Computed values

compound & symmetry & theory & result \\
\hline
Rb2MnSiSe4 & Fddd, no. 70 & r2SCAN+rVV10 & nearest neighbours (Si–Se) 2.29 Å; nearest neighbours (Mn–Se) 2.51 Å; nearest neighbours (Rb–Se) 3.52 Å \\
Zr4NbNi5Sn5 & R3m & r2SCAN meta-GGA & nearest neighbours (Nb–Ni) 2.54 Å; nearest neighbours (Ni–Sn) 2.54 Å; nearest neighbours (Zr–Ni) 2.63 Å \\
ScNi6In6 & Immm, no. 71 & r2SCAN meta-GGA & nearest neighbours (Ni–Ni) 2.61 Å; nearest neighbours (Ni–In) 2.64 Å; nearest neighbours (Sc–In) 2.87 Å \\
SrPtAuGa2 & P4/nmm, no. 129 & r2SCAN meta-GGA & nearest neighbours (Pt–Ga) 2.53 Å; nearest neighbours (Au–Ga) 2.61 Å; nearest neighbours (Sr–Au) 3.35 Å \\